reaction Ir(EtCp)(cod)(g) + AlH3(N(CH3)3)(g) → IrAl(s) + cyclo[C(CHCH3)CHCHCHCH](g) + N(CH3)3(g) + 4 C2H4(g), cod: 1,5-cyclooctadiene by ωB97M(2) with measured sublimation enthalpies and rev-vdW-DF2's formation energy of the solid (remark: the same calculation in ωB97M-V missed its lab check) -> reaction enthalpy ΔH at T = 298 K 1.75 eV
pristine (110) surface of rutile TiO$_{2}$, ordered monolayer of the thiol C11H24OS (R-SH → RS* + H*, R = 11-hydroxyundecyl, H* on a surface anion), packing density 5.23 molecules/nm², 2 per supercell by BEEF-vdW on rev-vdW-DF2 geometries (remark: this kind of calculation missed its lab check; sensitive to the slab's thickness; such changes were mostly too negative; not every molecule is bonded to the surface; protons moved, so the layer isn't quite the equation's product) -> work function change upon coating (vacuum level shift, no band bending) 0.95 eV
an O vacancy near the interface of SiO2 on Si(001) (model 3), 5.7 Å into the amorphous SiO2 from interface 1, total charge +1, reaction: Si-H-Si → Si-Si + H on a nearby anion by HSE06 + transition-state theory with a kT/h prefactor (remark: one path at one site in one model; not checked against measurements) -> log10 of the ZPE-corrected forward rate constant in s⁻¹ at 125 °C -18.0, log10 of the ZPE-corrected forward rate constant in s⁻¹ at 400 °C -5.1, log10 of the reverse-reaction rate per second with zero-point vibrational energy correction, 125 °C -8.3, log10 of the reverse-reaction rate per second with zero-point vibrational energy correction, 400 °C 0.6
SiMe3(NHSiMe3) adsorbed on hydroxylated monoclinic HfO2(-111), with 2.3 terminal OH, 2.3 bridging OH and 2.3 H2O per nm², intact molecule, surface coverage 0.76 nm^-2 by r2SCAN+rVV10 (remark: not checked against measurements) -> ΔE$_{ads}$ (negative means binding) -1.01 eV
In dangling-bond defect (two In–As back bonds, one In–O) in the interfacial region of HfO$_{2}$ on In-terminated InAs(001), interface 1 (cation-terminated upper (001) face of InAs under HfO$_{2}$), 0.2 Å into InAs by HSE06 (remark: one site in one model) -> integrated spin density in charge state -1 0.00 Bohr magnetons, shortest bond length of the In atom, to As, charge state -1 2.863 Å, intrinsic atomic orbital charge, In atom, q = -1 0.22 e
F-43m ZnTe with [Na_Zn] = 1.1×10²¹ cm⁻³ (6.25% of Zn sites), ordered neutral dopants, r2SCAN+rVV10 lattice parameters of the pristine host, spin-orbit coupling neglected by TASK on r2SCAN geometries (remark: the same calculation in HSE06 missed its lab check) -> optical band gap widening of the undoped host with the same number of holes in the rigid-band model 0.452 eV, optical effective mass of the undoped host at the same hole concentration in the rigid-band approximation 0.537 m_0, unscreened Drude plasma frequency of the pure host with equivalent rigid-band hole doping 1.69 eV
orthorhombic Pbca (antipolar) HfO$_{2}$ doped with La at a 6.25% cation-site fraction and O-deficient through 1.56% compensating and 3.12% uncompensated O-site vacancies, stress-free, Hf$_{30}$La$_{2}$O$_{61}$ SQS supercell, one configuration by PBEsol (remark: not checked against measurements) -> shortest axis of the pseudocubic unit cell 5.006 Å, length of the middle pseudocubic axis 5.074 Å, longest pseudocubic lattice parameter 5.242 Å
Os (P6$_{3}$/mmc), Be$_{Os}$ defect by optB86b-vdW on r2SCAN geometries (remark: not checked against measurements) -> dissolution energy of Be, referenced to bulk Be 1.01 eV
4H-SiC, (S$_{C}$ + N$_{i}$) complex, 4H structure, charge state +1, defect point group C1 by r2SCAN -> nitrogen–carbon bond distance in the defect center 1.426 Å, total magnetic moment (spin contribution) 0 Bohr magnetons
β-Ga$_{2}$O$_{3}$, S$_{O}$ defect, 3-coordinated O site (2 octahedral Ga neighbours), q = +2, off-center S, phonon–free-carrier scattering excluded, N$_{defect}$ = 1×10²⁰ cm⁻³, averaged over directions by PBEsol (partly with r2SCAN force constants) + T-matrix and Boltzmann transport (remark: the same calculation in r2SCAN missed its lab check on dopants that give free carriers; the defect's scattering is probably a little low) -> lattice thermal conductivity at 300 K with a boundary scattering length of 20 nm 4.80 W m-1 K-1, lattice thermal conductivity at 300 K with a boundary scattering length of 100 nm 7.37 W m-1 K-1, lattice thermal conductivity at 300 K with a boundary scattering length of 1000 nm 11.0 W m-1 K-1
ScF$_{3}$ (100) facet at its site of sixfold coordination, reaction Sc* + 3 F* + SiI4(g) → Sc vacancy + ScF2I(g) + SiFI3(g) at a top Sc atom (originally bonded to 6 F), 1.62 nm² surface cell by r2SCAN+rVV10 (remark: this method missed its lab check on which materials etch; includes a rearrangement of the surface; the vacancy's form may be peculiar to r2SCAN+rVV10) -> energy change of the overall reaction per etched atom 4.16 eV
hydroxylated ($\bar{1}$11) face of monoclinic-phase ZrO$_{2}$ bearing 4.5 bridging OH groups per square nanometer, Cl atom (bonded to 2 F, and to O of the surface) of intact adsorbed ClF3, at a coverage of 0.75/nm² by r2SCAN ΔSCF on r2SCAN+rVV10 geometries (remark: not checked against measurements; at best metastable, as a reacted form is lower) -> initial-state contribution to the Cl 2p3/2 core-level shift relative to Cl bonded to 3 F in gas-phase ClF$_{3}$ -1.66 eV
clean GaN(10$\bar{1}$0), C atom (bonded to H and 2 C; C-C 1.39 Å) of intact adsorbed pyridine, at a coverage of 1.01/nm² by r2SCAN ΔSCF on r2SCAN+rVV10 geometries (remark: not checked against measurements; less sure, as electrons probably drifted into a level that the hole pulls down) -> core-level C 1s binding-energy shift (relative to C bonded to H and 2 C in gaseous pyridine, 1.39 and 1.39 Å from its heavy neighbours) 0.26 eV, final-state (screening) part of the C 1s shift (relative to C bonded to H and 2 C in gaseous pyridine, 1.39 and 1.39 Å from its heavy neighbours) -1.47 eV
amorphous phase of In-Ga-Zn-O with 1:4:1 cation stoichiometry, O atom (neighbours Ga at 1.93 Å (which has 5 O), Zn at 1.98 Å (4 O), Ga at 1.98 Å (5 O), Ga at 2.05 Å (5 O)), quenched structure 7, no defects, broadening of 1 eV, energy axis shifted so the ZnO peak matches experiment by LAK with a full core hole on r2SCAN geometries (remark: not checked against measurements; a learned potential made the glass) -> oxygen K-edge photoabsorption cross section at peak 1 of 2 1.23 Mb, cross section at the 2nd of 2 maxima in the O K-edge NEXAFS 0.92 Mb
zinc-blende Si$_{0.5}$Ge$_{0.5}$ (F$\bar{4}$3m), Ir$_{Si}$ defect, atomically ordered alloy, defect with charge q = -1 by r2SCAN (remark: such values missed their lab check; metastable, as the same atoms form a lower defect; the ground state's spin is unsure; one k-point can split like atoms by about 0.3 eV) -> initial-state ΔE$_{B}$(Ge 2p), defective minus perfect crystal, for a single atom 2.4 Å from the defect centre (lower signed value of 2 site types there) -1.05 eV, Ge 2p BE(defective) − BE(pristine), initial state only, 3-atom mean for the higher-valued of 2 kinds of site at 2.4 Å from the defect centre -0.46 eV
gaseous IrCl4, name: iridium tetrachloride by binary-encounter-Bethe (BEB) theory on G0W0 levels//ωB97X-D3(BJ) (remark: not checked against measurements) -> ionization rate constant K$_{iz}$ for Maxwellian electrons at T$_{e}$ = 2 eV 3.7e-16 m³/s, ionization rate constant K$_{iz}$ for Maxwellian electrons at T$_{e}$ = 3 eV 3.6e-15 m³/s, ionization rate constant K$_{iz}$ for Maxwellian electrons at T$_{e}$ = 5 eV 2.6e-14 m³/s, ionization rate constant K$_{iz}$ for Maxwellian electrons at T$_{e}$ = 10 eV 1.4e-13 m³/s